Pd13Te2 [P-1]
functional: r2SCAN
unscreened plasma frequency: 3.14 eV
r.m.s. Fermi speed: 3.04 ×10⁵ m/s
ρ·λ: 16.3 ×10⁻¹⁶ Ω m²
ħω_p,min: 2.79 eV
largest principal plasma frequency: 3.39 eV
ρλ along the most favorable axis: 14.6 ×10⁻¹⁶ Ω m²

Heusler MgPd2In
functional: r2SCAN
unscreened plasma frequency: 7.97 eV
r.m.s. Fermi speed: 10.7 ×10⁵ m/s
ρ·λ: 8.39 ×10⁻¹⁶ Ω m²

Ta4FeGe [P4/mcc]
functional: r2SCAN
unscreened plasma frequency: 1.72 eV
r.m.s. Fermi speed: 1.83 ×10⁵ m/s
ρ·λ: 34.8 ×10⁻¹⁶ Ω m²
ħω_p,min: 1.65 eV
largest principal plasma frequency: 1.84 eV
ρλ along the most favorable axis: 33.1 ×10⁻¹⁶ Ω m²

Zr3Ir2CuZn2Al [Amm2]
functional: r2SCAN
unscreened plasma frequency: 3.53 eV
r.m.s. Fermi speed: 3.70 ×10⁵ m/s
ρ·λ: 16.8 ×10⁻¹⁶ Ω m²
ħω_p,min: 2.14 eV
largest principal plasma frequency: 5.25 eV
ρλ along the most favorable axis: 8.16 ×10⁻¹⁶ Ω m²

Co5Ni4 [I4/mmm]
functional: r2SCAN
unscreened plasma frequency: 6.34 eV
r.m.s. Fermi speed: 4.38 ×10⁵ m/s
ρ·λ: 8.00 ×10⁻¹⁶ Ω m²
ħω_p,min: 6.25 eV
largest principal plasma frequency: 6.39 eV
ρλ along the most favorable axis: 7.36 ×10⁻¹⁶ Ω m²

Ba3Cu2 [P4/mbm]
functional: r2SCAN
unscreened plasma frequency: 2.14 eV
r.m.s. Fermi speed: 3.42 ×10⁵ m/s
ρ·λ: 38.2 ×10⁻¹⁶ Ω m²
ħω_p,min: 2.00 eV
largest principal plasma frequency: 2.40 eV
ρλ along the most favorable axis: 30.6 ×10⁻¹⁶ Ω m²

BaAu4Sn6 [P-6m2]
functional: r2SCAN
unscreened plasma frequency: 4.15 eV
r.m.s. Fermi speed: 6.80 ×10⁵ m/s
ρ·λ: 20.8 ×10⁻¹⁶ Ω m²
ħω_p,min: 3.98 eV
largest principal plasma frequency: 4.48 eV
ρλ along the most favorable axis: 17.5 ×10⁻¹⁶ Ω m²

Sc4PtGa12 [Im-3m]
functional: r2SCAN
unscreened plasma frequency: 3.35 eV
r.m.s. Fermi speed: 5.92 ×10⁵ m/s
ρ·λ: 28.1 ×10⁻¹⁶ Ω m²

Hf6FeGa2 [P-62m]
functional: r2SCAN
unscreened plasma frequency: 3.17 eV
r.m.s. Fermi speed: 2.71 ×10⁵ m/s
ρ·λ: 15.7 ×10⁻¹⁶ Ω m²
ħω_p,min: 1.77 eV
largest principal plasma frequency: 4.88 eV
ρλ along the most favorable axis: 7.89 ×10⁻¹⁶ Ω m²

Ba4GaBi [C2/c]
functional: r2SCAN
unscreened plasma frequency: 1.22 eV
r.m.s. Fermi speed: 2.53 ×10⁵ m/s
ρ·λ: 92.5 ×10⁻¹⁶ Ω m²
ħω_p,min: 1.03 eV
largest principal plasma frequency: 1.44 eV
ρλ along the most favorable axis: 65.2 ×10⁻¹⁶ Ω m²

La2ZrPt4Ga3 [P-4m2]
functional: r2SCAN
unscreened plasma frequency: 3.49 eV
r.m.s. Fermi speed: 3.76 ×10⁵ m/s
ρ·λ: 16.2 ×10⁻¹⁶ Ω m²
ħω_p,min: 1.48 eV
largest principal plasma frequency: 4.14 eV
ρλ along the most favorable axis: 11.4 ×10⁻¹⁶ Ω m²

K2LiCu2Cl6 [C2/m]
functional: r²SCAN+U+rVV10
unscreened plasma frequency: 1.09 eV
r.m.s. Fermi speed: 1.78 ×10⁵ m/s
ρ·λ: 74.3 ×10⁻¹⁶ Ω m²
ħω_p,min: 0.09 eV
largest principal plasma frequency: 1.86 eV
ρλ along the most favorable axis: 25.7 ×10⁻¹⁶ Ω m²

Eu2P3O10 [Cm]
functional: r2SCAN
unscreened plasma frequency: 0.09 eV
r.m.s. Fermi speed: 0.06 ×10⁵ m/s
ρ·λ: 359 ×10⁻¹⁶ Ω m²
ħω_p,min: 0.05 eV
largest principal plasma frequency: 0.12 eV
ρλ along the most favorable axis: 230 ×10⁻¹⁶ Ω m²

Pd14GaTe [Amm2]
functional: r2SCAN
unscreened plasma frequency: 3.07 eV
r.m.s. Fermi speed: 2.29 ×10⁵ m/s
ρ·λ: 14.3 ×10⁻¹⁶ Ω m²
ħω_p,min: 2.79 eV
largest principal plasma frequency: 3.30 eV
ρλ along the most favorable axis: 12.6 ×10⁻¹⁶ Ω m²

Ta4W2Al3C3 [C2/c]
functional: r2SCAN
unscreened plasma frequency: 3.86 eV
r.m.s. Fermi speed: 5.13 ×10⁵ m/s
ρ·λ: 18.4 ×10⁻¹⁶ Ω m²
ħω_p,min: 2.10 eV
largest principal plasma frequency: 4.55 eV
ρλ along the most favorable axis: 13.9 ×10⁻¹⁶ Ω m²

Sc2Hf3NbN6 [C2/m]
functional: r2SCAN
unscreened plasma frequency: 4.48 eV
r.m.s. Fermi speed: 5.99 ×10⁵ m/s
ρ·λ: 15.6 ×10⁻¹⁶ Ω m²
ħω_p,min: 3.29 eV
largest principal plasma frequency: 5.75 eV
ρλ along the most favorable axis: 10.0 ×10⁻¹⁶ Ω m²

Sr2MgPd3Ge4 [P-4m2]
functional: r2SCAN
unscreened plasma frequency: 4.79 eV
r.m.s. Fermi speed: 6.12 ×10⁵ m/s
ρ·λ: 13.8 ×10⁻¹⁶ Ω m²
ħω_p,min: 3.43 eV
largest principal plasma frequency: 5.34 eV
ρλ along the most favorable axis: 11.1 ×10⁻¹⁶ Ω m²

Mg2Au6Sn [C2/m]
functional: r2SCAN
unscreened plasma frequency: 6.25 eV
r.m.s. Fermi speed: 10.2 ×10⁵ m/s
ρ·λ: 13.5 ×10⁻¹⁶ Ω m²
ħω_p,min: 5.75 eV
largest principal plasma frequency: 6.91 eV
ρλ along the most favorable axis: 11.3 ×10⁻¹⁶ Ω m²

InSi23 [Pm-3n]
functional: r2SCAN
unscreened plasma frequency: 1.68 eV
r.m.s. Fermi speed: 3.56 ×10⁵ m/s
ρ·λ: 63.4 ×10⁻¹⁶ Ω m²

FePtAl [Cmcm]
functional: r2SCAN
unscreened plasma frequency: 5.25 eV
r.m.s. Fermi speed: 6.21 ×10⁵ m/s
ρ·λ: 12.9 ×10⁻¹⁶ Ω m²
ħω_p,min: 3.71 eV
largest principal plasma frequency: 6.46 eV
ρλ along the most favorable axis: 8.97 ×10⁻¹⁶ Ω m²

Mg4In2Bi [Cmcm]
functional: r2SCAN
unscreened plasma frequency: 4.89 eV
r.m.s. Fermi speed: 8.00 ×10⁵ m/s
ρ·λ: 18.5 ×10⁻¹⁶ Ω m²
ħω_p,min: 3.33 eV
largest principal plasma frequency: 6.38 eV
ρλ along the most favorable axis: 12.5 ×10⁻¹⁶ Ω m²

LaNi4Al [Cmmm]
functional: r2SCAN
unscreened plasma frequency: 3.25 eV
r.m.s. Fermi speed: 4.04 ×10⁵ m/s
ρ·λ: 20.3 ×10⁻¹⁶ Ω m²
ħω_p,min: 2.87 eV
largest principal plasma frequency: 3.67 eV
ρλ along the most favorable axis: 17.0 ×10⁻¹⁶ Ω m²

AgAuNb2S4 [P-3m1]
functional: r2SCAN
unscreened plasma frequency: 0.66 eV
r.m.s. Fermi speed: 2.27 ×10⁵ m/s
ρ·λ: 282 ×10⁻¹⁶ Ω m²
ħω_p,min: 0.63 eV
largest principal plasma frequency: 0.68 eV
ρλ along the most favorable axis: 249 ×10⁻¹⁶ Ω m²

LaMg8Zn4 [I4/mmm]
functional: r2SCAN
unscreened plasma frequency: 4.51 eV
r.m.s. Fermi speed: 7.42 ×10⁵ m/s
ρ·λ: 19.4 ×10⁻¹⁶ Ω m²
ħω_p,min: 3.75 eV
largest principal plasma frequency: 5.72 eV
ρλ along the most favorable axis: 13.1 ×10⁻¹⁶ Ω m²

Ti4TaPd3 [Pmmm]
functional: r2SCAN
unscreened plasma frequency: 3.33 eV
r.m.s. Fermi speed: 2.76 ×10⁵ m/s
ρ·λ: 13.8 ×10⁻¹⁶ Ω m²
ħω_p,min: 2.22 eV
largest principal plasma frequency: 4.08 eV
ρλ along the most favorable axis: 9.61 ×10⁻¹⁶ Ω m²

Zr3Ni2Ru [P4/mmm]
functional: r2SCAN
unscreened plasma frequency: 4.40 eV
r.m.s. Fermi speed: 4.10 ×10⁵ m/s
ρ·λ: 11.3 ×10⁻¹⁶ Ω m²
ħω_p,min: 3.79 eV
largest principal plasma frequency: 4.67 eV
ρλ along the most favorable axis: 10.1 ×10⁻¹⁶ Ω m²

CaCo3P2 [C2/m]
functional: r2SCAN
unscreened plasma frequency: 2.65 eV
r.m.s. Fermi speed: 3.29 ×10⁵ m/s
ρ·λ: 25.0 ×10⁻¹⁶ Ω m²
ħω_p,min: 2.10 eV
largest principal plasma frequency: 3.38 eV
ρλ along the most favorable axis: 16.6 ×10⁻¹⁶ Ω m²

BaCaLa2Te4 [P2/m]
functional: r²SCAN+rVV10
unscreened plasma frequency: 3.36 eV
r.m.s. Fermi speed: 5.51 ×10⁵ m/s
ρ·λ: 25.1 ×10⁻¹⁶ Ω m²
ħω_p,min: 3.05 eV
largest principal plasma frequency: 3.54 eV
ρλ along the most favorable axis: 22.8 ×10⁻¹⁶ Ω m²

KNa4Cu3Cl12 [Im-3]
functional: r2SCAN
unscreened plasma frequency: 0.36 eV
r.m.s. Fermi speed: 0.32 ×10⁵ m/s
ρ·λ: 137 ×10⁻¹⁶ Ω m²
degree of transport spin polarisation: 100 %

RhZn6 [Cmmm]
functional: r2SCAN
unscreened plasma frequency: 5.60 eV
r.m.s. Fermi speed: 7.26 ×10⁵ m/s
ρ·λ: 12.1 ×10⁻¹⁶ Ω m²
ħω_p,min: 4.96 eV
largest principal plasma frequency: 6.03 eV
ρλ along the most favorable axis: 11.3 ×10⁻¹⁶ Ω m²

Pd2AgZn3 [P4/mmm]
functional: r2SCAN
unscreened plasma frequency: 7.37 eV
r.m.s. Fermi speed: 10.5 ×10⁵ m/s
ρ·λ: 10.1 ×10⁻¹⁶ Ω m²
ħω_p,min: 6.90 eV
largest principal plasma frequency: 8.23 eV
ρλ along the most favorable axis: 9.04 ×10⁻¹⁶ Ω m²

Pt3GeSi2 [P21/m]
functional: r2SCAN
unscreened plasma frequency: 4.25 eV
r.m.s. Fermi speed: 6.33 ×10⁵ m/s
ρ·λ: 18.5 ×10⁻¹⁶ Ω m²
ħω_p,min: 3.24 eV
largest principal plasma frequency: 5.10 eV
ρλ along the most favorable axis: 12.8 ×10⁻¹⁶ Ω m²